First-principles data

InGa$_{2}$Al$_{2}$P$_{3}$Sb$_{2}$ in C2 by N12-SX (remark: doubtful: it includes the strain energy of another functional's geometry) -> ΔE$_{mix}$ vs. Imm2 In$_{3}$Al$_{2}$P$_{3}$Sb$_{2}$ and Imm2 Ga$_{3}$Al$_{2}$P$_{3}$Sb$_{2}$ 3.332 meV atom⁻¹